Calculations on the reaction RuO4 → RuO4* (with its Ru=O added across a bond of the surface's Si, which opens) on amorphous Si₃N₄ functionalized with fluorine at 4.3 atoms/nm² and NH at 4.3 groups/nm² (1.16 nm² cell) with rev-vdW-DF2//r²SCAN+rVV10 (remark: not checked against measurements; its edge-sharing tetrahedra may be unusually reactive; one patch of a glass that a learned potential made; the slab has a lower form) yield an energy change from isolated reactants to adsorbed products, surface annealed of -0.09 eV.